clean Ru(0001), (cyclopentadienyl)tris(dimethylamido)hafnium adsorbed on a full inhibitor layer of benzenethiol (bound by PhSH → C6H5* + S* + ½ H2; 1.9 per nm²), less one molecule per cell,, 1.57 nm² cell by r2SCAN+rVV10 -> nearest-neighbour distance from the molecule's C to surface Ru 2.14 Å, height of the precursor Hf atom above the topmost heavy atom of the undisturbed layer 2.1 Å, q_Bader of the adsorbed molecule -0.21 e